Simulation summary

Task: estimate the r2SCAN+rVV10 result for Rb₂Nb₂P₂S₁₁ (P2₁/m).
Answer: shear elastic modulus 7.1 GPa, Young's modulus 18.9 GPa, Poisson ratio (ν) 0.34, density 2.98 g cm⁻³, B 17.6 GPa and universal anisotropy index A^U 4.7

Q: What does r2SCAN+U give for NiCo₂F₆ (P4₂/mnm)?
A: The shear elastic modulus is 36.8 GPa, the Young's modulus is 100 GPa, the Poisson ratio (ν) is 0.36, the density is 4.66 g cm⁻³, the B is 118 GPa and the universal anisotropy index A^U is 3.8.

Q: What does r2SCAN meta-GGA give for CoSbS (Pbca)?
A: The shear elastic modulus is 90.8 GPa, the Young's modulus is 218 GPa, the Poisson ratio (ν) is 0.20, the density is 7.01 g cm⁻³, the B is 122 GPa and the universal anisotropy index A^U is 0.16.
When CoSbS (Pbca) is measured, the density is 6.9 g/cm³ (parastibite, orthorhombic).

Q: What does r2SCAN meta-GGA give for VMnRu₂ (P4/mmm)?
A: The shear elastic modulus is 101 GPa, the Young's modulus is 264 GPa, the Poisson ratio (ν) is 0.30, the density is 9.43 g cm⁻³, the B is 220 GPa and the universal anisotropy index A^U is 0.17.